Calculated properties

| Compound | Space group | Method | Calculated bandgap [eV] |
|---|---|---|---|
| GdPd15SbSe31 | P1 | r²SCAN+rVV10 | 0.00 |